Task: estimate the HSE06 hybrid DFT result for a barium orthogermanate(001) slab in No. 139 (12.9 Å film).
Answer: calculated band-gap energy 3.2 eV

Q: What does HSE06 hybrid DFT give for a SrSbS₂I(010) slab in No. 11 (7.9 Å film)?
A: The ionization energy is 5.5 eV.

Q: What does DFT (PBEsol) give for Nb₂TaVGe₄Sb₄ in No. 107?
A: The D(E) averaged from about 0.4 eV below to about 0.4 eV above E_F is 0.314 states/eV per atom and the ΔH_mix relative to NbVGe₂Sb₂ (P4mm) and NbTaGe₂Sb₂ (P4mm) is 6.003 meV per atom.

Q: What does r2SCAN meta-GGA give for a thin film exposing the (100) face of Fe₄Pt₂Pd₂Ni (about 11 Å thick (on the ordered crystal's own axes), with Ag for the outermost Pd)?
A: The E_vac − E_F is 4.3 eV.